* (0001) face of beta-Si3N4 bearing 6.0 NH2 and 6.0 NH species per square nanometre, N atom (in BClH3N2; bonded to 2 H and N; donating an H bond to N) of the adsorbed product of the step N-BCl2* + N2H4 → N-BCl(NHNH2)* + HCl (earlier: BCl3 binds at N-H and loses Cl as HCl), θ = 0.67 nm⁻²: r2SCAN+rVV10 (remark: the product may have lower forms) bond length N-H 1.02 Å, bond length N-N 1.42 Å, hydrogen-bond length from H to its acceptor (donated to N) 2.31 Å, height above the adsorbate-free surface's top heavy atom 2.0 Å
* clean Ru(0001) surface, band of the symmetric C-H stretch of CH3 bonded to O (one mode per cell) at the reacting site before the step OMe* → O* + CH3* (earlier: OMe is adsorbed alone), A_cell = 1.0 nm²: rev-vdW-DF2 (remark: not checked against measurements) infrared intensity (per cell, field normal to the surface) 20 km/mol
* Sn replacing Ga, plus added H, near the interface of an amorphous Al2O3 layer on amorphous InGaZnO4, in the amorphous InGaZnO4, 2.5 Å away from interface 2: DFT (r2SCAN) (remark: one site in one model; one charge is only metastable; the glass itself may hold the carrier; includes a wider rearrangement of the stack; the same calculation in HSE06 missed its lab check) transition level above valence band of amorphous InGaZnO4 (+2/0) 1.91 eV
* hexagonal La2O3 (P-3m1, no. 164), hydrogen interstitial paired with zirconium substituting for lanthanum, q = +1, S = 1/2, approximately C1 symmetry: DD-PBE0 on HSE06 geometries (remark: this charge is never the stable one) net spin on all the H atoms 0.34 electrons, net spin on all the La atoms 0.10 electrons, net spin on all the O atoms 0.27 electrons, net spin on all the Zr atoms 0.28 electrons
* a-GaZnO (Ga:Zn = 2:1), Ga atom (bonded to 4 O; 3.69 Å from the defect) at an O vacancy holding one H (charge +1; as H on metal; the missing O was bonded to 2 Ga and 1 Zn; nearest metals Ga at 1.7 Å, Zn at 3.0 Å, Ga at 3.0 Å, Ga at 3.2 Å and Ga at 3.5 Å): DFT (r2SCAN) (remark: not checked against measurements; a learned potential made the glass; includes a lasting rearrangement of the glass; without the cell's charged background, about 0.2 eV higher per unit of positive charge; with the core hole its sign may differ) initial-state Ga 1s binding-energy shift (relative to its element's mean in the defect-free film) 0.09 eV, initial-state Ga 1s binding-energy shift (relative to the same atom without the defect) 0.15 eV
* hydroxylated anatase TiO2(001), OH_t density = 4.7 nm⁻² (t = terminal), reaction (O)2Ti(NMe2)2* + H2O → (O)2Ti(NMe2)(OH)* + HNMe2 (co-reactant's ligand exchange; following O-H* + Ti(NMe2)4 → O-Ti(NMe2)3* + HNMe2 and then O-H* + O-Ti(NMe2)3* → (O)2Ti(NMe2)2* + HNMe2; the grafted Ti is bonded to two O of the surface), lateral cell area of 1.28 nm²: r2SCAN+rVV10 (remark: the starting fragment isn't quite the equation's) length of the new Ti-O bond in the product 1.80 Å, length of the new H-O bond in the product 1.00 Å
* SiH3CH3 adsorbed on a silicon-terminated C54 TiSi2(111) surface already carrying 1.7 C6H6 per square nanometer, lateral cell area: 1.82 nm²: rev-vdW-DF2 (remark: this method missed its lab check on clean surfaces; an adsorbed state may be short-lived) adsorption energy (negative if bound) -0.48 eV
* AlN(10-10) + 8.6 F/nm² (adsorbed on the bare surface), A = 0.93 nm² per surface cell: r2SCAN+rVV10 (remark: a rebuilt layer, which a real surface needn't reach) mean Bader charge (added F bonded to 1 Al) -0.88 e, mean F-Al bond length (added F bonded to 1 Al) 1.643 Å